crystal; space group; theory; result
CsYMnI6; P312; r2SCAN+U+rVV10; "absolute local spin moment on Mn including SOC 4.63 Bohr magnetons; total spin magnetization with SOC 5.00 μB per formula unit"
RaEuFe2O5; I4/mmm; r2SCAN+U; "absolute local spin moment on Eu including SOC 6.21 Bohr magnetons; total spin magnetization with SOC 0.69 μB per formula unit"
Ga2VI8; C2/m; r2SCAN+U+rVV10; absolute local spin moment on V including SOC 2.67 Bohr magnetons
Fe4NiPt; Pmmm; r²SCAN; "absolute local spin moment on Fe including SOC 3.05 Bohr magnetons; absolute local spin moment on Ni including SOC 0.90 Bohr magnetons; absolute local spin moment on Pt including SOC 0.42 Bohr magnetons; total spin magnetization with SOC 12.97 μB per formula unit"
SrLaMnSbO6; Pc; r2SCAN+U; absolute local spin moment on Mn including SOC 4.21 Bohr magnetons
Ni8Au; I4/mmm; r²SCAN; "absolute local spin moment on Ni including SOC 0.80 Bohr magnetons; total spin magnetization with SOC 5.87 μB per formula unit"
CrMnNi4Sn2; R-3m; r²SCAN; "absolute local spin moment on Cr including SOC 3.28 Bohr magnetons; absolute local spin moment on Mn including SOC 3.81 Bohr magnetons; total spin magnetization with SOC 8.37 μB per formula unit"
MgHfNiPt; F-43m; r²SCAN; absolute local spin moment on Ni including SOC 0.40 Bohr magnetons
PdIrO4; I41md; r²SCAN; "absolute local spin moment on Pd including SOC 0.06 Bohr magnetons; absolute local spin moment on Ir including SOC 0.20 Bohr magnetons; total spin magnetization with SOC 0.00 μB per formula unit"
NaMgNpCl6; P-31c; r2SCAN+U; "absolute local spin moment on Np including SOC 3.58 Bohr magnetons; total spin magnetization with SOC 3.88 μB per formula unit"
Rb2ScPuSe4; P2/m; r2SCAN+rVV10; "absolute local spin moment on Pu including SOC 4.61 Bohr magnetons; total spin magnetization with SOC 4.85 μB per formula unit"
Ac2MgMnS5; Cmc21; r²SCAN; absolute local spin moment on Mn including SOC 4.08 Bohr magnetons
PbCuAs2O7; P21/c; r2SCAN+U; absolute local spin moment on Cu including SOC 0.73 Bohr magnetons
Ce5Sn3; P63/mcm; r²SCAN; "absolute local spin moment on Ce including SOC 1.23 Bohr magnetons; total spin magnetization with SOC 7.97 μB per formula unit"
LiCm(CN2)2; P21/m; r²SCAN; magnitude of the Cm spin magnetic moment with spin-orbit coupling 6.37 Bohr magnetons
CsLiPuO3; P21/m; r²SCAN; "absolute local spin moment on Pu including SOC 3.33 Bohr magnetons; total spin magnetization with SOC 3.86 μB per formula unit"
LiTlOsBr6; P-31c; r2SCAN+rVV10; absolute local spin moment on Os including SOC 1.08 Bohr magnetons
Tl2Ra2Ca3Cu4O12; I4/mmm; r2SCAN+U; absolute local spin moment on Cu including SOC 0.55 Bohr magnetons
TiNi4Pt3; I4/mmm; r²SCAN; "absolute local spin moment on Ti including SOC 0.13 Bohr magnetons; absolute local spin moment on Ni including SOC 0.22 Bohr magnetons; total spin magnetization with SOC 0.83 μB per formula unit"
Hf3MnRu4; P4/mmm; r²SCAN; absolute local spin moment on Mn including SOC 3.85 Bohr magnetons
Nb2WMn; P4/mmm; r²SCAN; "absolute local spin moment on Nb including SOC 0.54 Bohr magnetons; absolute local spin moment on Mn including SOC 2.77 Bohr magnetons"
BaFePuO6; P-31c; r2SCAN+U; "absolute local spin moment on Fe including SOC 3.96 Bohr magnetons; absolute local spin moment on Pu including SOC 1.10 Bohr magnetons; total spin magnetization with SOC 5.95 μB per formula unit"
Ni9IrGa2; P4/mmm; r²SCAN; "absolute local spin moment on Ir including SOC 0.72 Bohr magnetons; total spin magnetization with SOC 4.66 μB per formula unit"
KLi2CeSb2; P-3m1; r2SCAN+rVV10; absolute local spin moment on Ce including SOC 1.04 Bohr magnetons
HgIn2NpCl6; R3; r2SCAN+U; "absolute local spin moment on Np including SOC 2.74 Bohr magnetons; total spin magnetization with SOC 2.87 μB per formula unit"
GdCuSn; P63mc; r²SCAN; absolute local spin moment on Gd including SOC 7.08 Bohr magnetons
CsPa2O6; Fd-3m; r²SCAN; "absolute local spin moment on O including SOC 0.00 Bohr magnetons; total spin magnetization with SOC 0.00 μB per formula unit"
AcFePH; P4/nmm; r²SCAN; "absolute local spin moment on Fe including SOC 2.86 Bohr magnetons; total spin magnetization with SOC 2.92 μB per formula unit"
Hf2FeAu; P4/mmm; r²SCAN; "absolute local spin moment on Hf including SOC 0.27 Bohr magnetons; absolute local spin moment on Fe including SOC 1.88 Bohr magnetons"
HgV4Cl8; C2/m; r2SCAN+U; absolute local spin moment on V including SOC 2.49 Bohr magnetons
Li2UI6; P-31c; r2SCAN+rVV10; absolute local spin moment on U including SOC 1.96 Bohr magnetons
C4H12Cl9NW3; P-3m1; r2SCAN+rVV10; absolute local spin moment on W including SOC 0.60 Bohr magnetons